{"compound": "bilayer of HfSSe (S-Hf-Se from the bottom) midway between AbC AcB and AbC BaC stacking", "system": "stacking listed bottom to top, anions in uppercase", "method": "optB86b-vdW", "remark": "not checked against measurements; sensitive to the choice of valence shells", "energy relative to AbC AcB stacking [meV per unit cell]": 10.15, "interlayer spacing between the facing atomic planes [Å]": 3.164}
{"compound": "MgCl2 layer stacked antiparallel on PtSe2 in the AbC CbA configuration", "system": "atomic planes listed from the bottom, A/B/C for anions, layers strained to share one in-plane unit cell", "method": "r2SCAN+rVV10", "remark": "not checked against measurements", "energy relative to AbC AcB stacking [meV per unit cell]": 53.02, "interlayer spacing between the facing atomic planes [Å]": 3.817, "electrostatic potential step (vacuum above minus below) [mV]": 78.1}
{"compound": "PtSSe monolayer (Se-Pt-S from the bottom) on ZrS2, the upper layer displaced by 7/12 of the long diagonal of the cell relative to AbC CbA stacking", "system": "strain-matched to a common lattice, stacking letters run upward with anion sites capitalized, AbC AcB falls at 1/3", "method": "r2SCAN+rVV10", "remark": "not checked against measurements", "energy relative to AbC AcB stacking [meV per unit cell]": 21.87, "interlayer spacing between the facing atomic planes [Å]": 3.192, "electrostatic potential step (vacuum above minus below) [mV]": -751.3}
{"compound": "antiparallel bilayer of CdI2-type ZnBr2 midway between AbC AcB and AbC BaC stacking", "system": "stacking listed bottom to top, anions in uppercase", "method": "optB86b-vdW", "remark": "not checked against measurements; sensitive to the choice of valence shells", "energy relative to AbC AcB stacking [meV per unit cell]": 11.64, "interlayer spacing between the facing atomic planes [Å]": 3.349}